PBEsol on rescaled r2SCAN geometries run on Cu (Fm-3m), Mg-S pair (Mg on Cu's site and S on Cu's site), 108-site supercell (remark: not checked against measurements; only an order of magnitude, with no vibrational entropy) finished: base-10 logarithm of the mass-action constant for pair formation at 100 °C (dilute solution, concentrations per host atom) = 3.4, base-10 logarithm of the mass-action constant for pair formation at 400 °C (dilute solution, concentrations per host atom) = 2.4
PBEsol on rescaled r2SCAN geometries run on Al (Fm-3m), Ti-P complex formed by replacing two Al atoms with one Ti and one P, 108-site supercell (remark: not checked against measurements; takes r2SCAN's k-mesh correction, which is too large for this functional; only an order of magnitude, with no vibrational entropy) finished: base-10 logarithm of the mass-action constant for pair formation at 100 °C (dilute solution, concentrations per host atom) = 3.3, base-10 logarithm of the mass-action constant for pair formation at 400 °C (dilute solution, concentrations per host atom) = 2.5